Computed values

HfSiS [P4/nmm] by PBE → density 7.88 g/cm³, energy above competing phases -70 meV/atom, cohesive energy 5.82 eV/atom, states at Fermi level 0.14 per eV per atom
Ac1 Na1 O2 [R-3m] by r2SCAN → density 6.93 g/cm³, energy above competing phases 42 meV/atom, cohesive energy 5.33 eV/atom
Ag1 Nd5 Se8 [I-4] by r2SCAN → density 6.82 g/cm³, energy above competing phases 23 meV/atom
Br1 Cs2 I3 Mg1 [Immm] by r2SCAN+rVV10 → density 4.23 g/cm³, energy above competing phases 21 meV/atom, cohesive energy 2.97 eV/atom
Nb1 P1 Se1 [Immm] by r2SCAN → density 6.38 g/cm³, energy above competing phases 57 meV/atom, cohesive energy 4.95 eV/atom, states at Fermi level 0.35 per eV per atom
B5 C1 Sc3 [P-62m] by r2SCAN → density 3.84 g/cm³, energy above competing phases -3 meV/atom, cohesive energy 6.48 eV/atom, states at Fermi level 0.26 per eV per atom
LiMg2Zr4Cu [P4/mmm] by r2SCAN → density 4.81 g/cm³, energy above competing phases 4 meV/atom, cohesive energy 4.02 eV/atom, states at Fermi level 0.57 per eV per atom
YScGe [P4/nmm] by PBE → density 4.90 g/cm³, energy above competing phases 16 meV/atom, cohesive energy 4.75 eV/atom, states at Fermi level 0.94 per eV per atom
Ba4 F1 Hg1 Li1 Tl1 [P4/nmm] by r2SCAN → density 5.37 g/cm³, energy above competing phases 46 meV/atom, cohesive energy 2.71 eV/atom, states at Fermi level 0.62 per eV per atom
Mn2VTe3 [R3m] by PBE → density 6.43 g/cm³, energy above competing phases 114 meV/atom, cohesive energy 3.53 eV/atom, states at Fermi level 0.06 per eV per atom
tetragonal Na3SbS4 [P-421c] by PBE → density 2.75 g/cm³, energy above competing phases 4 meV/atom, cohesive energy 3.05 eV/atom
Cl6 Pd1 Re1 [P-1] by r2SCAN+rVV10 → density 4.68 g/cm³, cohesive energy 3.32 eV/atom